Co3CrTa2 (R-3m) / HSE06 / N(E) within ~0.4 eV of E_F 0.549 states/eV per atom / Voigt–Reuss–Hill shear modulus 135.4 GPa / E_VRH 348.7 GPa / C11 467.6 GPa / C12 153.7 GPa / C13 178.9 GPa
GaAl2In3Sb6 (C2/m) / PBEsol / N(E) within ~0.4 eV of E_F 0.526 states/eV per atom / Voigt–Reuss–Hill shear modulus 20.76 GPa / E_VRH 55.87 GPa / VRH Poisson's ratio 0.345 / longitudinal wave speed c_L in a polycrystal 3.658 km/s / shear sound speed (polycrystalline) 1.778 km/s